crystal	space group	case	functional	remark	result
LiNbO$_3$ (LN)	R3c	LiNbO3-type structure, in hydrostatic tension	DFT (PBEsol)	-	hydrostatic tensile stress at a mean linear strain of 0.8% 2.52 GPa; hydrostatic tensile stress at a mean linear strain of 2% 5.58 GPa; hydrostatic tensile stress at a mean linear strain of 4% 8.36 GPa
the gas-phase dissociative ionization e⁻ + B(CF3)Cl2 → B(CF3)Cl + Cl⁺ + 2 e⁻	-	-	B2GP-PLYP-D3(BJ)//ωB97X-D3(BJ)	not checked against measurements	0 K thermochemical limit for the reaction 18.05 eV
ZnSe	F-43m	perfect screw dislocation, Burgers vector 1/2⟨110⟩, line along ⟨110⟩, core structure: shuffle set, in the middle of a six-membered ring, dipole array with cores 20 Å apart	HSE06 on r2SCAN geometries	the same calculation in r2SCAN missed its lab check	E$_{core}$ − E$_{core}$(lowest structure in r2SCAN) 0.003 eV/Å
wurtzite CoO(0001) with 5.7 bridging OH per nm² (a model of cobalt's native oxide)	-	reaction O-H* + MoO2Cl2 → O-MoO2Cl* + HCl, 1.40 nm² cell	rev-vdW-DF2//r2SCAN+rVV10	not checked against measurements; this method nearly closes the oxide's gap	reaction energy from the separated reactants to the separated products, with the surface annealed -1.30 eV
WC	P-6m2	dissolved Ru, rich limits set by the pure elements or spontaneous vacancies, ignoring other compounds	PBEsol on r2SCAN geometries	the same calculation in r2SCAN missed its lab check; this route is in doubt	equilibrium E$_a$ for C-vacancy-assisted diffusion from the ground-state site, W-rich 10.66 eV; equilibrium activation energy Q for diffusion via C vacancies in the C-rich limit, measured from its lowest-energy site 12.13 eV
clean amorphous InGaZnO$_4$	-	surface Zn atom (bonded to 3 O, and to O of the adsorbate; 1.8 Å below the adsorbate-free surface's top heavy atom) beside intact adsorbed dicobalt hexacarbonyl tert-butylacetylene, 0.86 nm⁻² coverage	r2SCAN ΔSCF on r2SCAN+rVV10 geometries	its lab check passed, but had no case like this; one small patch, and a learned potential made the glass	XPS chemical shift of Zn 2p3/2 from the substrate component 0.60 eV; Zn 2p3/2 XPS shift due to initial-state effects, measured from the substrate's own peak 0.56 eV; screening component of the substrate-referenced zinc 2p3/2 binding-energy shift 0.04 eV
Si$_2$N$_2$O (disilicon dinitride oxide)	Cmc2$_1$	point defect N$_\text{O}$, spin-1/2 center with charge 0, near-Cs symmetry	DD-PBE0 on HSE06 geometries	-	combined contribution of all nitrogen atoms to the net spin magnetisation 0.98 electrons; combined contribution of all oxygen atoms to the net spin magnetisation 0.01 electrons; combined contribution of all silicon atoms to the net spin magnetisation 0.01 electrons
[La(NH$_3$)(OH)(H$_2$O)$_7$]2+ cation in aqueous media	-	tricapped trigonal prismatic, singlet	B3LYP-D4/C-PCM with no outer waters	-	O–H bond length of the H with the most positive partial charge 0.970 Å; zero-point energy 562.3 kJ/mol; ligancy of La 9